Computed values

compound & space group & functional & remark & result \\
\hline
LaPdSb & F-43m & MVS & - & directional harmonic mean hole mass ⟨1/m$_h$*⟩⁻¹ 0.181 m0 \\
Cd4SSeTe2 & I-42m & DFT-r2SCAN & - & directional harmonic mean hole mass ⟨1/m$_h$*⟩⁻¹ 0.233 m0 \\
Ba$_2$CN$_2$Cl$_2$ & C2/m & N12 & doubtful & directional harmonic mean hole mass ⟨1/m$_h$*⟩⁻¹ 5.974 m0 \\
LaLuCu2O2S2 & P4mm & DFT-PBEsol & - & directional harmonic mean hole mass ⟨1/m$_h$*⟩⁻¹ 0.727 m0; polycrystalline shear modulus in the Voigt-Reuss-Hill approximation 31.58 GPa; modulus of elasticity (Hill average) 85.63 GPa; elastic stiffness c11 198.5 GPa; elastic stiffness c12 55.59 GPa \\
Cs5RbAu2Br4 & C2 & DFT-PBEsol & doubtful & directional harmonic mean hole mass ⟨1/m$_h$*⟩⁻¹ 1.275 m0 \\
ZrPbO4 & I-4m2 & DFT-PBEsol & doubtful & directional harmonic mean hole mass ⟨1/m$_h$*⟩⁻¹ 3.559 m0 \\
PtTeF$_2$ & P2$_1$/m & rev-vdW-DF2 & - & directional harmonic mean hole mass ⟨1/m$_h$*⟩⁻¹ 0.734 m0 \\
ZnSiPAs & Cc & PBEsol+D3(BJ) & - & directional harmonic mean hole mass ⟨1/m$_h$*⟩⁻¹ 0.210 m0 \\